Task: estimate the DFT (PBEsol) result for HfTi2Te3 (P-62c).
Answer: energy relative to the composition-weighted average of TiTe and HfTe in their P-6m2 forms 16.22 meV per atom

Q: What does HISS give for a thin (001)-oriented layer of MnGaSn (slab thickness of about 12 Å) (remark: doubtful)?
A: The work function is 4.80 eV.